Computed values

crystal & case & theory & remark & work function φ [eV] \\
\hline
Sc₂CoGa & film, in (110) orientation,, about 9 Å thick, with Cu for the outermost Ga & DFT-r2SCAN & - & 3.47 \\
half-Heusler TmAuSn(110) slab & 4.7 Å film & LDA+U & doubtful & 3.71 \\